DFT results

Within DFT-r2SCAN, cubic rocksalt (B1) GaN with 20.8% scandium substitution on the cation sublattice (σ = 0, single SQS configuration, Ga38Sc10N48) is found to have a lattice constant a of 4.285 Å.